| Compound | Space group | System | Theory | Result |
|---|---|---|---|---|
| WSeTe | - | sheet, parallel-stacked bilayer, Te on top of W | HSE06 | calculated VBM–CBM gap 1.15 eV |
| HfSTe | P3m1, No. 156 | - | PBE+D3(BJ) | D_calc 7.452 g/cm³; mean NN distance 2.647 Å; a-axis length 3.734 Å; cell parameter along the c axis 6.241 Å; mean bond length at the Te site for 3-fold coordination 2.881 Å |
| ordered Mo0.5W0.5N | P3m1, No. 156 | 2/2 SL | r²SCAN | electronic DOS in a window of about ±0.4 eV centered on the Fermi energy 0.340 states/eV per atom |
| CoNiAg2Cu4 | P4/nmm | 2 + 2 superlattice | PBEsol | magnetic moment 0.17 μB per atom |